Calculated properties

When the (110) surface of costibite CoSbS (space group Pmn21) (no spin) is calculated with r2SCAN+rVV10, the WF is 4.78 eV.

When MnClF (space group R-3m) is calculated with r2SCAN+rVV10, the volume per atom is 16.9 Å3/atom.

We ran PBEsol (on a learned potential's structures, which DFT didn't relax again where its forces were small, with any size correction from that potential's own relaxations) on Zn3Cs2S4 (space group Ibam) (ion: Zn, by: vacancy, directions: 1) and found that its zinc vacancy migration energy is 0.45 eV.

We ran r2SCAN+rVV10 on the ZrHf3CsN5(0001) surface (space group R3m) (alternative termination) and found that its surface formation energy is 1.33 J m-2.

When chabazite-type SiO2 with 4 bridging CF2 groups is calculated with r2SCAN-D4, the bulk modulus is 34.1 GPa and the mass per unit volume is 1.88 g/cm³.

When the CuCaAs(0001) surface (space group P63/mmc) is calculated with r2SCAN, the surface formation energy is 1.11 J m-2.

We ran r2SCAN+rVV10 on the Pt2ZrSr(001) surface (space group Pmmn) and found that its WF is 2.43 eV.

We ran our DFT code (r2SCAN) on Al-doped 4H-SiC (10^18.4 cm⁻³) grown at 1850 °C with an anion share of 1 (remark: in holes, at the solubility limit) and found that its common logarithm of the doping limit per cubic centimetre is 20.26.

When Ni2LuGe2 (space group I4/mmm) is calculated with r2SCAN, the net magnetization is 0.00 μB/atom.

We ran r2SCAN on HfSiAs (space group I4/mmm) and found that its volume per atom is 17.7 Å3/atom.

We ran r2SCAN on NiBa2Si (space group P-6m2) and found that its volume per atom is 29.8 Å3/atom.

We ran r2SCAN on TiCoGe (space group Pnma) and found that its volume per atom is 13.7 Å3/atom.

We ran our DFT code (PBEsol) on HfO2: polar orthorhombic HfO2 with 1 N added and 3 O removed, in charge state −1, structure ff2ead and found that its total energy change from the initial state is -0.59 eV.

We ran PBE on the barium silicide(130) surface (space group Cmmm) and found that its surface formation energy is 0.33 J m-2.

When TaNbO2N2 (space group P-1) is calculated with r2SCAN, the electronic contribution to the dielectric constant from r2SCAN is 8.67.

When rubidium germanium tribromide (space group R3c) is calculated with r2SCAN+rVV10, the crystallographic density D_x is 3.94 g/cm³, the decomposition energy (negative if stable) is 17 meV per atom and the cohesive energy E_c is 3.04 eV/atom.

We ran r2SCAN on Zn3Co4Ge3 (space group C222) and found that its crystallographic density D_x is 8.01 g/cm³, its decomposition energy (negative if stable) is 205 meV per atom, its cohesive energy E_c is 3.38 eV/atom and its total DOS at the Fermi energy is 0.36 per eV per atom.

We ran r2SCAN+rVV10 on the RhTiAs(110) surface (space group Pnma) and found that its surface formation energy is 2.10 J m-2.

When ZrBrCl (space group P-3m1) is calculated with r2SCAN+D4, the volume per atom is 23.6 Å3/atom.

We ran our DFT code (r2SCAN) on WSe2, doped with 10^20.6 cm⁻³ Nb, grown at 1100 °C with anion share 0.6 and found that its log₁₀(p/cm⁻³) is 20.60, its acceptor ionization energy is 0.0823 eV and its dopant chemical potential relative to saturation is -0.328 eV.

When the Au3Sc2(110) surface (space group I4/mmm) is calculated with r2SCAN, the WF is 4.02 eV.

We ran VASP (PBE+U) on the Ba–S complex in Al12Ga24N36 and found that its trap energy E_T − E_V is 1.153 eV, its capture barrier for holes is 0.180 eV, its log10 hole capture coefficient is -8.83 cm³/s and its luminescence photon energy is 2.22 eV.

When ZrIr5AuAl3 (space group P4/mmm) is calculated with r2SCAN, the net magnetization is 0.00 μB/atom.

We ran r2SCAN on InAlO3 (space group Pnma) and found that its net magnetization is 0.00 μB/atom.

When Tl2EuSb2 (space group P-3m1) is calculated with r2SCAN (remark: the magnetic order is undecided), the maximum local magnetic moment is 6.91 Bohr magnetons, the saturation magnetisation μ_0M_s is 0.49 T, the spin polarization ratio at the Fermi energy (absolute value) is 27 % and the energy of the lowest non-ferromagnetic order relative to the ferromagnetic state is 3 meV per magnetic atom.

When LiRbO (space group Pnma) is calculated with r2SCAN, the ΔH_f is -1.52 eV/atom.

We ran r2SCAN on V2MgCa3O9 (space group C2/c) and found that its ΔH_f is -3.01 eV/atom.

When ZrAu2K2Te4 (space group C2) is calculated with HSE06, the calculated smallest direct gap is 1.78 eV.

When W3V3Si2 (space group R32) is calculated with r2SCAN, the net magnetization is 0.00 μB/atom.

We ran PBE on the L21 AlCu2Sc(100) surface and found that its surface formation energy is 1.65 J m-2.

We ran r2SCAN+rVV10 on Ni3Ag2Ge (space group P-3) (remark: the magnetic order is undecided) and found that its net magnetization is 0.03 μB/atom.

When GaInS3 (space group Cmc21) is calculated with HSE06, the volume per atom is 24.4 Å3/atom.